Calculated properties

According to HSE06, intrinsic part, bands filled at 300 K, AuSiBi [P213] has a spin-Hall conductivity (SHC) at the HSE06 level of 322 ħ/e S/cm and a σ$_{SH}$ (HSE06, spin ∥ spin current) of 147 ħ/e S/cm. According to HSE06, intrinsic part, bands filled at 300 K, YPbH [P$\bar{6}$m2] has a spin-Hall conductivity (SHC) at the HSE06 level of 282 ħ/e S/cm and a σ$_{SH}$ (HSE06, spin ∥ spin current) of 247 ħ/e S/cm. At the HSE06, intrinsic part, bands filled at 300 K level, ThReCN$_{2}$ [P4/mmm] shows a spin-Hall conductivity (SHC) at the HSE06 level of -171 ħ/e S/cm and a σ$_{SH}$ (HSE06, spin ∥ spin current) of 126 ħ/e S/cm. At the HSE06, intrinsic part, bands filled at 300 K level, CaAuSb [P6$_{3}$/mmc] shows a spin-Hall conductivity (SHC) at the HSE06 level of 109 ħ/e S/cm and a σ$_{SH}$ (HSE06, spin ∥ spin current) of 147 ħ/e S/cm. According to HSE06, intrinsic part, bands filled at 300 K, half-Heusler HfIrAs [F$\bar{4}$3m] has a spin-Hall conductivity (SHC) at the HSE06 level of 7 ħ/e S/cm and a σ$_{SH}$ (HSE06, spin ∥ spin current) of 0 ħ/e S/cm. According to HSE06, intrinsic part, bands filled at 300 K, LiPt$_{3}$BeZn [P4mm] has a spin-Hall conductivity (SHC) at the HSE06 level of 238 ħ/e S/cm and a σ$_{SH}$ (HSE06, spin ∥ spin current) of 7 ħ/e S/cm. At the HSE06, intrinsic part, bands filled at 300 K level, CaPt$_{3}$Si$_{2}$ [C2/m] shows a spin-Hall conductivity (SHC) at the HSE06 level of 203 ħ/e S/cm and a σ$_{SH}$ (HSE06, spin ∥ spin current) of 167 ħ/e S/cm. At the HSE06, intrinsic part, bands filled at 300 K level, TlPbAs [P$\bar{3}$m1] shows a spin-Hall conductivity (SHC) at the HSE06 level of 470 ħ/e S/cm and a σ$_{SH}$ (HSE06, spin ∥ spin current) of 146 ħ/e S/cm.